DFT results

Within HSE, ordered Al$_{0.6}$In$_{0.4}$P$_{0.6}$Sb$_{0.4}$ (Cm) (remark: doubtful: it includes the strain energy of another functional's geometry) is found to have an alloy formation enthalpy from the Cm parent compounds In$_{5}$P$_{3}$Sb$_{2}$ and Al$_{5}$P$_{3}$Sb$_{2}$ of 14.91 meV atom⁻¹.